Calculated properties

C on Si's site with added H (charge -1; 3.0 Å into the Si0.75Ge0.25 from the Si0.75Ge0.25/SiO2 interface at the channel's upper face; nearest its centre are C at 0.6 Å, H at 0.6 Å and Si at 2.1 Å) in a stack of HfO<sub>2</sub>/SiO<sub>2</sub> on (001) Si<sub>0.75</sub>Ge<sub>0.25</sub> coherently strained to silicon was studied in PBEsol on HSE06 geometries (remark: atoms' shifts narrowly missed their lab check; one small model of the interface; the alloy is an ordered stand-in), where its initial-state Ge 2p BE with the defect minus that without it, for one atom 3.8 Å from the defect center equals -0.27 eV, its initial-state Si 2p BE with the defect minus that without it, for one atom 3.8 Å from the defect center equals -0.23 eV, its initial-state Si 2p BE with the defect minus that without it, for one atom 3.9 Å from the defect center equals -0.41 eV, its defect-induced Si 2p core-level binding energy shift (initial-state approximation, single atom at 4.0 Å from the defect centre, lower-valued of 2 groups there) equals -0.56 eV, its defect-induced initial-state Si 2p binding-energy shift for one atom 4.0 Å from the defect center (higher-valued of 2 site types at that distance) equals -0.42 eV and its mean defect-induced chemical shift of the silicon 2p binding energy (initial state, 2 atoms at 4.1 Å from the defect centre) equals -0.56 eV.
Within PBEsol on HSE06 geometries, a Ge vacancy (charge -1; spin moment 1 μB; 2.1 Å into the Si0.5Ge0.5 from the interface; nearest its centre are Si at 1.9 Å, Si at 1.9 Å and Ge at 2.1 Å) in a stack of pseudomorphic Si<sub>0.5</sub>Ge<sub>0.5</sub>/Si(001) (remark: atoms' shifts narrowly missed their lab check; one small model of the interface) is found to have an initial-state Ge 2p BE with the defect minus that without it, for one atom 3.7 Å from the defect center of -0.23 eV, a mean defect-induced chemical shift of the germanium 2p binding energy (initial state, 3 atoms at 3.8 Å from the defect centre) of -0.23 eV, an initial-state Si 2p BE with the defect minus that without it, for one atom 3.8 Å from the defect center of -0.22 eV, a mean defect-induced chemical shift of the silicon 2p binding energy (initial state, 4 atoms at 3.9 Å from the defect centre) of -0.34 eV and an initial-state Si 2p BE with the defect minus that without it, for one atom 4.4 Å from the defect center of -0.19 eV.